First-principles data

| Crystal | Space group | Functional | Density of states N(E) averaged over approximately E$_F$ ± 0.2 eV [states/eV per atom] | Fermi velocity averaged over the Fermi surface [10⁵ m/s] |
|---|---|---|---|---|
| LaPtPdIn | R3m | mBEEF | 0.512 | 5.563 |